CuPt4Y (F-43m, No. 216) was studied in r2SCAN, where its electrons per atom (filled shells, Y 4d) equals 2.1, its band centre from the Fermi level (filled shells, Y 4d) equals -2.90 eV, its electrons per atom (filled shells, Pt 5d) equals 9.0, its band centre from the Fermi level (filled shells, Pt 5d) equals -3.36 eV, its electrons per atom (filled shells, Cu 3d) equals 9.8 and its band centre from the Fermi level (filled shells, Cu 3d) equals -1.87 eV.

Within r2SCAN+rVV10, C16H9N3O2 (Cc, No. 9) is found to have an electrons per atom (filled shells, N 2p) of 3.1 and a band centre from the valence band top (filled shells, N 2p) of -4.36 eV.

In15Sc4Y (P4/mmm, No. 123) was studied in r2SCAN, where its electrons per atom (filled shells, In 5p) equals 2.1 and its band centre from the Fermi level (filled shells, In 5p) equals -3.46 eV.

Within r2SCAN, Cu5IrSc6 (Cmmm, No. 65) is found to have an electrons per atom (filled shells, Sc 3d) of 1.9, a band centre from the Fermi level (filled shells, Sc 3d) of -2.07 eV, an electrons per atom (filled shells, Ir 5d) of 8.1, a band centre from the Fermi level (filled shells, Ir 5d) of -2.98 eV, an electrons per atom (filled shells, Cu 3d) of 9.7 and a band centre from the Fermi level (filled shells, Cu 3d) of -3.32 eV.